DFT results

Compound & Space group & Functional & Remark & Excess enthalpy over a mechanical mixture of P3221 HgSe and P3221 ZnSe [meV/atom] \\
\hline
HgSe6Zn5 & P1 & rev-vdW-DF2 & doubtful: the cell and its end members may not have kept one structure & 18.18 \\